crystal	space group	method	remark	abs(ΔE_RPA) between FM and the lowest-lying non-FM ordering [meV per magnetic atom]
Ba₂MnF₆	P-3m1	derived from the RPA on the spins' coupling (on r2SCAN+U's orbitals)	too small to rank the orders	0.4
Ni2Mn3O8	C2/m	derived from the RPA on the spins' coupling (on r2SCAN+U's orbitals)	-	70